At the transition-state theory on r²SCAN+rVV10 level, pentakis(dimethylamido)tantalum adsorbed on a full inhibitor layer of aniline (bound by aniline → C6H6N* + ½ H2; 2.0 per nm²) on bare (110) face of tungsten (1.48 nm² cell, gas at 10 Pa) (remark: not checked against measurements; with estimated vibrations) shows a base-10 logarithm of the equilibrium fractional coverage of the intact adsorbate at 250 °C, without reactions of -5.7.

According to transition-state theory on ωB97M-V//r²SCAN+rVV10, GeCl4 adsorbed on amorphous Si3N4 with 4.3×10¹⁴ cm⁻² NH2 and 4.3×10¹⁴ cm⁻² NH (1.16 nm² cell, gas at 10 Pa) (remark: not checked against measurements; includes a surface proton's move; one patch of a glass that a learned potential made; the slab has a lower form) has a base-10 logarithm of the equilibrium fractional coverage of the intact adsorbate at 250 °C, without reactions of -3.3.

At the transition-state theory on HSE06-D3(BJ)//r²SCAN+rVV10 level, (cyclopentadienyl)tris(dimethylamido)hafnium adsorbed on a full inhibitor layer of HCOOH (bound by HCOOH + OH* → CHO2* + H2O; 6.7 per nm²) on amorphous HfO2 with 6.7 OH per nm² (1.19 nm² cell, gas at 10 Pa) (remark: not checked against measurements; one patch of a glass that a learned potential made; with estimated vibrations) shows a base-10 logarithm of the equilibrium fractional coverage of the intact adsorbate at 250 °C, without reactions of -5.1.

At the transition-state theory on optB88-vdW//r²SCAN+rVV10 level, HfCl4 adsorbed on a full inhibitor layer of aniline (bound by aniline + OH* → C6H6N* + H2O; 2.7 per nm²), less one molecule per cell, on OH-terminated amorphous TiO2 (4.1 OH nm⁻²) (1.46 nm² cell, gas at 10 Pa) (remark: not checked against measurements; one patch of a glass that a learned potential made; with estimated vibrations) shows a base-10 logarithm of the equilibrium fractional coverage of the intact adsorbate at 250 °C, without reactions of 0.0.

According to transition-state theory on r²SCAN+rVV10, tetrakis(tert-butoxo)hafnium adsorbed on a full inhibitor layer of acetic acid (bound by AcOH + OH* → C2H3O2* + H2O; 3.4 per nm²), less one molecule per cell, on amorphous SiO2 with 4.1 OH per nm² (1.45 nm² cell, gas at 10 Pa) (remark: not checked against measurements; one patch of a glass that a learned potential made; the slab has a lower form; with estimated vibrations) has a base-10 logarithm of the equilibrium fractional coverage of the intact adsorbate at 250 °C, without reactions of -8.6.

According to transition-state theory on optB88-vdW//r²SCAN+rVV10, RuO4 adsorbed on a full inhibitor layer of butylamine (bound by BuNH2 → C4H10N* + ½ H2; 2.5 per nm²), less one molecule per cell, on bare (0001) face of ruthenium (1.57 nm² cell, gas at 10 Pa) (remark: not checked against measurements; a better pose may have been missed; the adsorbed precursor has a lower state, perhaps behind a barrier; with estimated vibrations) has a base-10 logarithm of the equilibrium fractional coverage of the intact adsorbate at 250 °C, without reactions of 0.0.

According to transition-state theory on optB88-vdW//r²SCAN+rVV10, WCl5 adsorbed on a full inhibitor layer of butanethiol (bound by BuSH → C4H9S* + ½ H2; 5.6 per nm²), less one molecule per cell, on clean TiN(100) surface (1.78 nm² cell, gas at 10 Pa) (remark: not checked against measurements; its electronic state is in doubt; the reference layer relaxed to a lower form; with estimated vibrations) has a base-10 logarithm of the equilibrium fractional coverage of the intact adsorbate at 400 °C, without reactions of -7.0.

According to transition-state theory on HSE06-D3(BJ)//r²SCAN+rVV10, Mo(CO)6 adsorbed on a full inhibitor layer of pivalic acid (bound by tBuCOOH + OH* → C5H9O2* + H2O; 3.6 per nm²), less one molecule per cell, on amorphous Al2O3 with 7.2 OH per nm² (1.11 nm² cell, gas at 10 Pa) (remark: not checked against measurements; one patch of a glass that a learned potential made; the slab has a lower form; with estimated vibrations) has a base-10 logarithm of the equilibrium fractional coverage of the intact adsorbate at 250 °C, without reactions of -7.7.

According to transition-state theory on r²SCAN+rVV10, tetrakis(dimethylamido)hafnium adsorbed on a full inhibitor layer of acetylacetone (enol) (bound by Hacac → C5H7O2* + ½ H2; 2.4 per nm²) on bare (111) face of platinum (1.67 nm² cell, gas at 10 Pa) (remark: not checked against measurements; with estimated vibrations) has a base-10 logarithm of the equilibrium fractional coverage of the intact adsorbate at 250 °C, without reactions of -10.3.

At the transition-state theory on r²SCAN+rVV10 level, MoCl5 adsorbed on a full inhibitor layer of aniline (bound by aniline → C6H6N* + H*; 4.5 per nm²), less one molecule per cell, on clean (001) surface of C54-type TiSi2 (1.57 nm² cell, gas at 10 Pa) (remark: not checked against measurements; the slab has a lower form; with estimated vibrations) shows a base-10 logarithm of the equilibrium fractional coverage of the intact adsorbate at 400 °C, without reactions of 0.0.

At the transition-state theory on r²SCAN+rVV10 level, tricarbonyl(trimethylenemethane)ruthenium adsorbed on a full inhibitor layer of acetic acid (bound by AcOH + OH* → C2H3O2* + H2O; 5.6 per nm²) on Cu2O(100) with a bridging OH density of 5.6 nm⁻², as a model of the native oxide on Cu (1.43 nm² cell, gas at 10 Pa) (remark: not checked against measurements; with estimated vibrations) shows a base-10 logarithm of the equilibrium fractional coverage of the intact adsorbate at 250 °C, without reactions of -10.0.

According to transition-state theory on rev-vdW-DF2//r²SCAN+rVV10, bis(ethylbenzene)molybdenum adsorbed on a full inhibitor layer of (dimethylamino)trimethylsilane (bound by SiMe3(NMe2) → SiC5H14N* + ½ H2; 2.0 per nm²) on bare (110) face of molybdenum (1.54 nm² cell, gas at 10 Pa) (remark: not checked against measurements; a structure isn't fully relaxed; with estimated vibrations) has a base-10 logarithm of the equilibrium fractional coverage of the intact adsorbate at 250 °C, without reactions of -9.2.

According to transition-state theory on r²SCAN+rVV10, imidazole adsorbed on bare (111) face of copper (0.88 nm² cell, gas at 10 Pa) has a base-10 logarithm of the equilibrium fractional coverage of the intact adsorbate at 250 °C, without reactions of -3.3.

At the transition-state theory on r²SCAN+rVV10 level, H2O adsorbed on a full inhibitor layer of butylphosphonic acid (bound by BuPO3H2 + OH* → PC4H10O3* + H2O; 4.7 per nm²) on amorphous Ta2O5 with 4.7 OH per nm² (1.27 nm² cell, gas at 10 Pa) (remark: this method missed its lab check on layers' densities and losses; one patch of a glass that a learned potential made; the reference surface relaxed to a lower form; the slab has a lower form) shows a base-10 logarithm of the equilibrium fractional coverage of the intact adsorbate at 250 °C, without reactions of -6.0.

According to transition-state theory on rev-vdW-DF2//r²SCAN+rVV10, aniline adsorbed on Si(100)-2×1:H, with a single H on every dimer atom (1.18 nm² cell, gas at 10 Pa) (remark: not checked against measurements) has a base-10 logarithm of the equilibrium fractional coverage of the intact adsorbate at 250 °C, without reactions of -9.2.

At the transition-state theory on rev-vdW-DF2//r²SCAN+rVV10 level, tricarbonyl(trimethylenemethane)ruthenium adsorbed on a full inhibitor layer of aniline (bound by aniline + OH* → C6H6N* + H2O; 2.3 per nm²) on hydroxylated m-ZrO2(-111), bridging OH coverage 4.5 nm⁻² (1.33 nm² cell, gas at 10 Pa) (remark: not checked against measurements; with estimated vibrations) shows a base-10 logarithm of the equilibrium fractional coverage of the intact adsorbate at 250 °C, without reactions of -6.7.

At the transition-state theory on r²SCAN+rVV10 level, H2 adsorbed on disordered RuO2 on Ru(0001) with an OH density of 3.8 nm⁻² (ruthenium native-oxide model) (1.57 nm² cell, gas at 10 Pa) (remark: not checked against measurements; one patch of a glass that a learned potential made) shows a base-10 logarithm of the equilibrium fractional coverage of the intact adsorbate at 250 °C, without reactions of -8.2.